Simulation summary

Compound  Symmetry  Case  Theory  Remark  Work function [eV]
La-Bi compound LaBi$_{3}$  I4/mmm  (100) surface, 9.4 Å thick layer  r²SCAN  -  3.69
Ti-Rh-Pd compound Ti$_{4}$RhPd  P4/mmm  (101) surface, 11.6 Å thick layer  HSE12s  -  3.23
platinum germanide Pt$_{8}$Ge  I4/mmm  (110) surface, 11.7 Å thick layer  vdW-DF3-opt2  -  5.82
magnesium nickel indium germanide Mg$_{3}$NiIn$_{3}$Ge$_{2}$  P$\bar{6}$2m  (10$\bar{1}$0) surface, 12.5 Å thick layer  r2SCAN+rVV10  -  3.94
Sr-Au-Sn compound Sr$_{3}$Au$_{2}$Sn  P4/mmm  (101) surface, 7.2 Å thick layer  r²SCAN  -  3.06
niobium sulfide NbS$_{2}$  -  As substitutional on S in a sheet, 1 in every 24 substituted  GAM  -  5.38
Y5HfN6  C2/m  (010) surface, 15.2 Å film  optB88-vdW  -  2.51
YWO4  C2/c  (010) surface, 5.5 Å film  LDA  doubtful: the cell's symmetry or starting geometry may have kept it from a lower structure  3.50
Ti-Al compound Ti$_{2}$Al$_{3}$  -  film with its surfaces parallel to the (100) planes, approx. thickness: 8 Å, orientation: {110} (parent cubic basis), substitution: Ge for outermost Al  PBEsol  -  3.90
Sc-Ir-Al compound ScIrAl$_{2}$  -  film with its surfaces parallel to the (001) planes, approximately 14 Å thick, indexed in the ordered unit cell, with Ga on the outermost Al sites  HSE06  -  4.25
SnAsTe$_{3}$  R3m  free-standing 2D crystal, 3 monolayers  vdW-DF2  -  5.20
Fe5As  Cmmm  (010) surface, 11.8 Å film  r²SCAN  doubtful  4.71